First-principles data

According to DFT (r2SCAN), BaSrAlTaO$_6$ (F$\bar{4}$3m) has a modulus of elasticity in shear of 113 GPa and a Young modulus of 281 GPa.